Calculated properties

compound  space group  case  method  remark  result
amorphous indium gallium zinc oxide with an atomic ratio of In:Ga:Zn = 1:4:1  -  O atom (bonded to 1 In and 2 Ga; 2.91 Å from the defect) at an O vacancy holding one H (charge +1; as H on metal; the missing O was bonded to 1 In, 2 Ga and 1 Zn; nearest metals Ga at 1.8 Å, In at 2.3 Å, Ga at 2.8 Å, Zn at 2.9 Å and Zn at 3.2 Å)  r²SCAN  such values missed their lab check; a learned potential made the glass  C_Q (e²qQ/h) of ¹⁷O 5.90 MHz; asymmetry parameter of the nuclear quadrupole interaction 0.89
corundum-type Ga2O3  -  substitutional Ba on the Ga site  DD-RSH-CAM  this method missed its lab check on levels  ZPL (e⁻ capture at q = 0) 3.64 eV; relaxation energy E_rel (electron capture, initial charge 0) 1.33 eV; mean phonon energy ħω for electron capture at q = 0 73 meV; lower bound on the Huang–Rhys factor S for electron capture in charge state 0 18.2; classical ΔEb for nonradiative electron capture at charge 0 1.01 eV; vertical emission energy for radiative electron capture by the 0 state 2.31 eV
amorphous In-Zn oxide (In:Zn = 1:1)  -  O atom (bonded to 1 In and 2 Zn at 1.88 to 2.09 Å), defect-free, quenched sample 7  LAK on r2SCAN geometries  such values missed their lab check; a learned potential made the glass  C_Q (e²qQ/h) of ¹⁷O 1.86 MHz
initially bare monoclinic HfO2(-111), then modified (O replaced by 2 F: 10.7 per nm²)  -  recoil ejection of HfF2 from the surface, kick along the outward normal to the group HfF2 as a whole, which has 4 Hf-F bonds to the surface and whose Hf lies 1.63 Å below the highest atom, 1.31 nm² cell at 0 K, one trajectory after a recoil of 10.88 eV, the departing fragment being the kicked atoms with any ligands that hung on them, less any that have broken away  r2SCAN molecular dynamics  may be off, as the trajectory didn't conserve energy well  force pulling the departing fragment back at t = 179.97 fs 0.20 eV/Å
2H-WSe2 (P63/mmc) with C on 2.08% of the Se sites (6.7×10²⁰ cm⁻³)  -  bulk layered crystal, periodic array of neutral dopants, at the undoped r2SCAN+rVV10 lattice, no spin-orbit coupling  LAK on r2SCAN+rVV10 geometries  not checked against measurements; one dopant per cell can't show mixed charge states  number of free charge carriers in the host bands per impurity atom 0.00
a-Ga-Zn-O (cation ratio Ga:Zn = 1:5)  -  O atom (bonded to 4 Zn; 2.85 Å from the defect) at interstitial H (charge -1; as a hydroxyl; nearest metals Zn at 2.4 Å, Zn at 2.6 Å, Zn at 2.7 Å, Zn at 2.7 Å and Zn at 2.7 Å)  HSE06 on r2SCAN geometries  such values missed their lab check; a learned potential made the glass; metals trap two of the electrons, and in HSE06 such forms are almost never as stable as charge +1; includes a lasting rearrangement of the glass  C_Q (e²qQ/h) of ¹⁷O -1.85 MHz
a-In-Zn-O (cation ratio In:Zn = 5:1)  -  O atom (bonded to 3 In and 1 Zn at 2.00 to 2.27 Å), non-defective cell, melt-quench realization 4  r2SCAN with semicore states  such values missed their lab check; a learned potential made the glass  C_Q (e²qQ/h) of ¹⁷O 3.38 MHz
the aqueous cleavage of the Si-H bond of SiH-H on an edge of a ten-atom cage cut from silicon and capped with H, as on a (100) face (a cluster model of silicon) by HF with H3O⁺  -  3 further explicit waters, etchant at 1 mol/L, its parts already together, direct path with no adduct  LC-ωPBE-D3(BJ)/SMD//B3LYP-D4  this method missed its lab check  largest free energy barrier at 25 °C measured from the reactants or any preceding minimum 100.4 kJ mol⁻¹; base-10 logarithm of the per-bond Eyring rate in s⁻¹ at 25 °C and a pre-associated etchant concentration of 1 mol L⁻¹ -4.8
C_O near the a-Al2O3/a-InGaZnO4 interface  -  6.9 Å into the a-InGaZnO4 from interface 1  TASK  one site in one model; a metastable level in HSE06; includes a wider rearrangement of the stack; an unsure charge correction; the same calculation in HSE06 missed its lab check  Et − Ev (+5/+4), a-InGaZnO4 1.09 eV
adsorbate-free Ni(111) surface  -  ordered monolayer of the thiol C11H25NS (R-SH → RS* + ½ H2, R = 11-aminoundecyl), areal density 5.5 nm⁻², 2-molecule supercell  rev-vdW-DF2  not checked against measurements  SAM formation energy per molecule vs the unfunctionalized surface and gas-phase precursor (negative if exothermic) -2.65 eV; area-normalised energy of reaction between the uncoated substrate and the vapour (negative when exothermic) -14.6 eV/nm²; WF of the uncoated surface 5.37 eV
amorphous indium gallium zinc oxide with an atomic ratio of In:Ga:Zn = 1:3:2  -  O atom (bonded to 1 In and 2 Zn at 1.92 to 2.05 Å), non-defective cell, melt-quench realization 6  r2SCAN with semicore states  such values missed their lab check; a learned potential made the glass  C_Q (e²qQ/h) of ¹⁷O 4.73 MHz
ordered Hf0.5Zr0.5O2  Pc  defect pair of substitutional Ti on the Hf site and substitutional Mg on the Hf site, polar orthorhombic phase, Hf and Zr in alternate (001) planes, charge -1, spin 1/2, about C1 symmetry, nucleus: Ti with 7 O at 1.78 to 2.57 Å, part of the defect, 3.8 Å from the atom with the most spin  DD-PBE0 on HSE06 geometries  transition-metal guests' couplings missed their lab check; this charge is never the stable one  isotropic HFCC of titanium-47 0.20 MHz; dipolar hyperfine constant T for ⁴⁷Ti (A∥ = a_iso + 2T) -0.07 MHz
bare Cu(100) slab  -  Cl atom (in Cl3Si; bonded to Si) of reacted SiCl4 (split into Cl3Si (on Cu) and Cl (on Cu)), at a coverage of 0.99/nm²  RPBE ΔSCF on r2SCAN+rVV10 geometries  not checked against measurements; other products may be lower  ΔBE(Cl 2p3/2) vs. Cl bonded to Si in SiCl4(g) (adsorbate-free surface work function Φ added) -2.98 eV
hydroxylated monoclinic ZrO2(-111), with 4.5 bridging OH per nm²  -  band of the bend of OH bonded to Hf and two Zr (the higher in wavenumber of 2 such; one mode per cell) at the reacting site after the step O-HfCl3* + H2O → O-HfCl2(OH)* + HCl (earlier: HfCl4 binds at O-H and loses Cl as HCl), 1.3 nm² cell  GGA-PBEsol  such values missed their lab check in r2SCAN+rVV10; the product may have lower forms  vibrational frequency in the harmonic approximation 833 cm⁻¹
aluminum (110) (clean starting surface, added bromine coverage 1.1 nm⁻²)  -  recoil ejection of AlBr from the surface, AlBr recoiling as a unit along the outward normal, bound to the surface by 7 Al–Al bonds, its Al initially 2.32 Å below the uppermost atom, 0.90 nm² supercell at 0 K  r²SCAN  -  average Al-Al bond length to the surface before the kick 2.83 Å; d_Al–Br (intragroup, before kick) 2.32 Å; net Bader charge on the group before the kick -0.15 e; pre-kick Bader charge of the kicked Al 0.64 e; mean Bader charge on the bonded Al neighbors before the kick 0.05 e
one Sc atom on a free-standing trigonal-prismatic (1H) MoTe2 monolayer missing one Te atom from its upper face  -  -  HSE06+rVV10 on r2SCAN+rVV10 geometries  not checked against measurements  through-sheet diffusion barrier from above, starting at the landing site 3.47 eV; Ea for penetration of the sheet from below, from the landing site 0.55 eV
pristine NiAl(110)  -  ordered monolayer of the carboxylic acid C13H10O2 (R-COOH → RCOO* + ½ H2, R = biphenyl-4-yl), areal density 4.33 nm⁻², 2-molecule supercell  optB88-vdW on rev-vdW-DF2 geometries  not checked against measurements  SAM formation energy per molecule vs the unfunctionalized surface and gas-phase precursor (negative if exothermic) -2.63 eV
gaseous GaH2(OMe)  -  name: dihydrido(methoxo)gallium  binary-encounter-Bethe (BEB) theory on G0W0 levels//ωB97X-D3(BJ)  not checked against measurements  Maxwellian electron-impact ionization rate coefficient at Te = 2 eV 1.7e-16 m³/s; Maxwellian electron-impact ionization rate coefficient at Te = 3 eV 1.5e-15 m³/s; Maxwellian electron-impact ionization rate coefficient at Te = 5 eV 1.1e-14 m³/s; Maxwellian electron-impact ionization rate coefficient at Te = 10 eV 5.7e-14 m³/s
niobium-doped c-SrTiO3 (Pm-3m) (Nb on 12.5% of Ti sites, 2.1×10²¹ Nb atoms per cm³)  -  neutral dopants on a regular lattice, r2SCAN cell of the dopant-free crystal, SOC off  r²SCAN  not checked against measurements; forms that distort the whole host were lower  number of conduction-band electrons per donor 1
gas-phase reaction WH3Cl3 + H2 → WH4Cl2 + HCl  -  -  ωB97M-V//ωB97X-D3(BJ)  this method missed its lab check on transition metals' reaction enthalpies  298 K reaction enthalpy 90.9 kJ mol⁻¹; Gibbs free energy of reaction at 100 °C and 1 bar 77.4 kJ mol⁻¹; Gibbs free energy of reaction at 200 °C and 1 bar 74.0 kJ mol⁻¹; Gibbs free energy of reaction at 300 °C and 1 bar 70.7 kJ mol⁻¹; Gibbs free energy of reaction at 400 °C and 1 bar 67.5 kJ mol⁻¹
β-Si3N4  P63/m  C on N's site next to Si on N's site, charge -1, spin 1/2, on the N site with 3 Si at a mean 1.73 Å and the N site with 3 Si at a mean 1.73 Å, about C1 symmetry, nucleus: C with 4 Si at 1.82 to 1.95 Å, part of the defect, 3.37 Å from the atom with the most spin  HSE  this charge is never the stable one  isotropic HFCC for ¹³C 79.1 MHz; ¹³C anisotropic hyperfine parameter b (A∥ = a + 2b) 6.15 MHz; spin density integrated over the atom's Voronoi cell 0.084 electrons; s-projected spin magnetization within the atom's PAW sphere 0.011 electrons; atomic p spin population ρp (PAW sphere) 0.032 electrons
cubic In2O3  -  defect pair of substitutional Ti on the In site and substitutional N on the O site, charge +3, spin 1/2, on the In site with 6 O at a mean 2.19 Å, about C1 symmetry, nucleus: O with 1 N at 1.34 Å and 1 Ti at 1.98 Å, 1.34 Å from the atom with the most spin  r2SCAN on HSE06 geometries  -  e²qQ/h for ¹⁷O -9.39 MHz; spin density integrated over the atom's Voronoi cell 0.263 electrons
N2 adsorbed on Mo(110) precovered with 2.3 acac per nm²  -  1.75 nm² cell, acac: acetylacetonate  RPBE//rev-vdW-DF2  the same calculation in rev-vdW-DF2 missed its lab check on clean surfaces; the layer rearranges into a higher form than its reference, and a lower one may exist; the layer has a lower arrangement that the search missed; the clean surface's cell may differ in width  change in adsorbate binding energy from the clean surface (positive = weakened, negative = strengthened) 0.49 eV
alpha-quartz GeO2  P3_121  defect pair of substitutional P on the Ge site and substitutional Al on the Ge site, charge 0, C1 symmetry, local vibrational mode: the 9th highest of 12, in a phonon gap  r²SCAN  -  squared amplitude of the normalised mass-weighted eigenvector on one O atom at a distance of 1.74 Å from the defect Al 0.06; mode kinetic energy fraction on the defect Al 0.06